Computed values

RbBaVS4 in P2_1/m; r²SCAN+rVV10; bulk-to-shear modulus ratio 1.83; longitudinal sound velocity vL 3.14 km/s; transverse elastic wave velocity vt 1.77 km/s; average sound speed v_avg 1.97 km/s; θ_Debye 192 K; κ_min 0.40 W m⁻¹ K⁻¹